Simulation summary

formula & system & functional & remark & Ir–C bond-stretching force constant (3 nearest C neighbours) [eV/Å²] & bond-stretching force constant k between Ir and its 4th closest C atom [eV/Å²] \\
\hline
4H-SiC & Ir atom occupying a Si lattice site ($\mathrm{Ir_{Si}}$), 4H, Si(h) site, q = +1 & GGA-PBEsol & from a small supercell, whose images affect the defect strongly; the force constants are rough & 12.6 & 12.3 \\